Computed values

Q: What does r2SCAN shifted to the HSE06 gap give for γ-tantalum oxynitride?
A: The index of refraction at 589 nm for light polarized perpendicular to the ab-plane is 2.50, the refractive index n along [010] at λ = 589 nm is 2.55 and the refractive index along the a axis at 589 nm is 2.76.